Computed values

r2SCAN gives TaNbO5 (space group Pm) a shortest Nb–neighbor distance in the first coordination shell of 1.871 angstrom and a longest Nb bond length in the first coordination shell of 2.257 angstrom.
PET-OMat-S (machine-learned potential) predicts that B3AlSb3As (space group Pmm2) has a softest optical mode frequency at q = 0 (negative if unstable) of 73.90 cm-1.